First-principles data

r2SCAN-D4//ωB97X-D3(BJ) predicts that gaseous Sc(OMe) (name: methoxoscandium) has a S–T gap E_triplet − E_singlet (without ZPVE) of 0.13 eV.

DFT (LDA) predicts that w-Al₀.₇₅Sc₀.₂₅N:Ga with Ga at 8.33% of cation sites ((0001) thin film under +1% biaxial strain, one quasirandom Al₃₂Sc₁₂Ga₄N₄₈ supercell) (remark: the same calculation in r2SCAN+rVV10 missed its lab check) has an ε∞ (E ⊥ c) of 5.26 and an ε∞ parallel to c of 5.53.

transition-state theory on optB88-vdW//r2SCAN+rVV10 gives the reaction [C2H5S]* + Hf(NMe2)4 → NMe2* + [C2H5S]Hf(NMe2)3 (Hf(NMe2)4 = tetrakis(dimethylamido)hafnium) at a full inhibitor layer of ethanethiol (bound by EtSH → C2H5S* + ½ H2; 6.1 per nm²) on clean copper (111) surface (surface cell area 1.48 nm², p = 10 Pa) (remark: not checked against measurements; a higher saddle may lie on the way; a surface atom is drawn up, over an unknown barrier; an inhibitor lifts off the surface, over an unknown barrier; from a constrained structure, not a true saddle; includes a rearrangement of the surface; the top may be a constrained point on the way into the layer; with estimated vibrations) an Arrhenius activation energy of the reaction from the adsorbed state at 250 °C of 2.41 eV, a common logarithm of the forward reaction rate coefficient (per second, from the adsorbed state) at 250 °C of -13.3, a log10(k_rev/s⁻¹) at 250 °C of 5.8 and a log10 of the reaction probability per impingement at T = 250 °C of -26.8.

CCSD(T)//PBE0-D3(BJ) gives the gas-phase reaction [B(NH2)3]2 → 2 B(NH2)3 (remark: not checked against measurements; the dimer is a loose pair) a ΔH_298K of dissociation of 15.4 kJ mol⁻¹.

B2GP-PLYP-D3(BJ)//ωB97X-D3(BJ) predicts that the gas-phase ion-pair formation e⁻ + AlMeBr2 → AlBr2⁻ + CH3⁺ + e⁻ (remark: not checked against measurements) has a thermochemical reaction threshold ΔE(0 K) of 10.79 eV.

DFT-r2SCAN gives an O atom (bonded to 1 In, 1 Ga and 1 Zn; 2.88 Å from the defect) at an O vacancy (charge 0; the missing O was bonded to 1 In, 1 Ga and 2 Zn; nearest metals Zn at 1.7 Å, Ga at 1.8 Å, Zn at 2.3 Å, In at 2.4 Å and Zn at 2.9 Å) in amorphous InGaZnO4 (cooled at 3 K/ps) (remark: not checked against measurements; a learned potential made the glass; with the core hole its sign may differ) a ΔEB(O 1s, initial state) with respect to the pristine-film O average of -0.22 eV and an O 1s binding energy shift without final-state effects, relative to the same atom in the absence of the defect of 0.05 eV.

CCSD(T)//PBE0-D3(BJ) predicts that the gas-phase reaction Al(CH3CH(CH2)CH3)2Cl → Al(CH3CH(CH2)CH3)(CH3CHCH2)Cl + CH3 (remark: not checked against measurements) has a reaction enthalpy at 298 K of 325.6 kJ mol⁻¹.

DFT-r2SCAN gives P-site N adjacent to P-site O in InP (charge 0, Cs symmetry, local vibrational mode: the 5th highest of 6) a harmonic ¹⁶O → ¹⁸O isotope shift for the defect O atom of -19.6 cm^-1.